Simulation summary

With RPBE on r2SCAN+rVV10 geometries, we obtain for a shorted capacitor of polar (Pca21) Hf0.5Zr0.5O2 (001) between N-ended TiN(111) electrodes (8 cation planes thick, ordered alloy, rock-salt TiN strained to fit the film, abrupt single-domain model, polarization counted from cubic fluorite, with 1/2 O removed for each outermost cation at its top interface) (remark: not checked against measurements; an electrode reconstructed) an average electron barrier of the two contacts, poled up minus poled down of -0.73 eV and an energy difference between polarization states (up minus down) of -0.66 J/m².